Simulation summary

Compound, Case, Method, Remark, Length of the new Cl-Al bond in the product [Å]
F-terminated α-Al2O3(0001) (15.3 F/nm²), "ligand transfer F* + TiCl4 → Cl* + TiFCl3, which hands Cl to a top Al atom (originally bonded to 3 O and 3 F), 1.37 nm² cell", r²SCAN+rVV10, a surface atom is also pulled from its site; the product has a lower form, 2.06
α-AlF3(01-12) at its sixfold site, "ligand transfer F* + TiCl4 → Cl* + TiFCl3, which hands Cl to a top Al atom (originally bonded to 6 F), 1.92 nm² cell", r²SCAN+rVV10, -, 2.14